formula; symmetry; system; functional; result
La2OS2 (010); No. 36; thickness t = 15.3 Å; hybrid DFT (HSE06); "⟨dNN⟩ 2.561 Å; slab thickness between the outermost nuclei 13.76 Å; separation of the closest pair of atoms 2.228 Å"
KNa2P; -; (110) film, about 8 Å thick (on the ordered crystal's own axes), with In for the outermost Na; DFT (PBEsol); "⟨dNN⟩ 3.124 Å; vertical height h between the lowest and highest atoms 8.124 Å; shortest interatomic distance between a substituted site and the remainder of the film 3.093 Å"
Rb2TcCl2I4 (110); No. 12; thickness t = 6.1 Å; DFT (r2SCAN); "⟨dNN⟩ 2.751 Å; slab thickness between the outermost nuclei 3.624 Å; separation of the closest pair of atoms 2.350 Å"
HfZr2MoC4 (010); No. 12; thickness t = 8.1 Å; DFT (PBEsol); "⟨dNN⟩ 2.139 Å; slab thickness between the outermost nuclei 6.493 Å; separation of the closest pair of atoms 2.011 Å"
ScO2 (010); No. 12; thickness t = 5.0 Å; hybrid DFT (HSE06); "⟨dNN⟩ 1.832 Å; slab thickness between the outermost nuclei 3.426 Å; separation of the closest pair of atoms 1.413 Å"
L21 ZrCo2Al (110); -; thickness t = 10.6 Å; DFT (PBEsol); "⟨dNN⟩ 2.520 Å; slab thickness between the outermost nuclei 8.636 Å; separation of the closest pair of atoms 2.421 Å"
Ag2TeI4 (100); No. 87; thickness t = 16.0 Å; DFT (r2SCAN); "⟨dNN⟩ 2.820 Å; slab thickness between the outermost nuclei 15.67 Å; separation of the closest pair of atoms 2.734 Å"
Zr6Mn7 (10-11); No. 166; thickness t = 4.2 Å; DFT (PBEsol); "⟨dNN⟩ 2.365 Å; slab thickness between the outermost nuclei 3.864 Å; separation of the closest pair of atoms 2.087 Å"
Sc5Au4In (101); No. 123; thickness t = 6.6 Å; DFT (r2SCAN); "⟨dNN⟩ 2.780 Å; slab thickness between the outermost nuclei 5.958 Å; separation of the closest pair of atoms 2.732 Å"
PdPb2; -; (100) slab, ca. 14 Å thick, outermost lead exchanged for germanium; DFT (PBEsol); "⟨dNN⟩ 2.746 Å; vertical height h between the lowest and highest atoms 11.75 Å; shortest interatomic distance between a substituted site and the remainder of the film 2.474 Å"
Li6S2Se (101); No. 139; thickness t = 7.9 Å; DFT (PBEsol); "⟨dNN⟩ 2.427 Å; slab thickness between the outermost nuclei 7.208 Å; separation of the closest pair of atoms 2.395 Å"
RhSb; -; (001) slab, ca. 10 Å thick, outermost antimony exchanged for germanium; DFT (PBEsol); "⟨dNN⟩ 2.535 Å; vertical height h between the lowest and highest atoms 7.319 Å; shortest interatomic distance between a substituted site and the remainder of the film 2.429 Å"
MgPbF6 (11-20); No. 148; thickness t = 10.6 Å; DFT (r2SCAN); "⟨dNN⟩ 1.992 Å; slab thickness between the outermost nuclei 10.16 Å; separation of the closest pair of atoms 1.913 Å"
In2Al2PSb3 (010); No. 8; thickness t = 4.4 Å; hybrid DFT (HSE06); "⟨dNN⟩ 2.520 Å; slab thickness between the outermost nuclei 3.160 Å; separation of the closest pair of atoms 2.323 Å"
Ag2SiTe3 (010); No. 14; thickness t = 10.9 Å; DFT (PBEsol); "⟨dNN⟩ 2.569 Å; slab thickness between the outermost nuclei 9.849 Å; separation of the closest pair of atoms 2.468 Å"
Zr2AsN; -; (110) slab, ~8 Å thick ({100} of the parent cubic lattice), outermost As replaced by P; DFT (PBEsol); "⟨dNN⟩ 2.334 Å; vertical height h between the lowest and highest atoms 5.714 Å; shortest interatomic distance between a substituted site and the remainder of the film 2.550 Å"